First-principles data

[r2SCAN on HSE06 geometries] α-quartz SiO2 (P3221), As on Si's site next to F on O's site, charge +1, spin 1/2, about C1 symmetry, nucleus: O with 1 Si at 1.66 Å and 1 As at 1.69 Å, 1.69 Å from the atom with the most spin (remark: this charge is never the stable one): nuclear quadrupole coupling constant of ¹⁷O = -7.92 MHz, net spin within the atom's Voronoi cell = 0.140 electrons
[r2SCAN on HSE06 geometries] baddeleyite (ZrO2), H in an interstitial position adjacent to H in an interstitial position (H(i)–H(i)), charge +1, spin 1/2, about C1 symmetry, nucleus: O with 4 Zr at 2.15 to 2.27 Å, 3.87 Å from the atom with the most spin (remark: this charge is never the stable one): nuclear quadrupole coupling constant of ¹⁷O = -0.55 MHz, net spin within the atom's Voronoi cell = 0.027 electrons
[r2SCAN on HSE06 geometries] monoclinic HfO2 (P21/c, #14), Ni incorporated on the Hf sublattice (Ni(Hf)), charge +1, spin 1/2, about C1 symmetry, nucleus: O with 1 Ni at 1.87 Å and 3 Hf at 2.18 to 2.31 Å, 3.82 Å from the atom with the most spin (remark: a lower, rearranged state exists; the ground state is unsure): nuclear quadrupole coupling constant of ¹⁷O = -7.22 MHz, net spin within the atom's Voronoi cell = -0.014 electrons
[r2SCAN on HSE06 geometries] α-Al2O3 (R-3c), Ge on Al's site next to a vacancy of Al, charge -1, spin 1/2, about C1 symmetry, nucleus: O with 3 Al at 1.87 to 1.99 Å, with the most spin: nuclear quadrupole coupling constant of ¹⁷O = -11.1 MHz, net spin within the atom's Voronoi cell = 0.704 electrons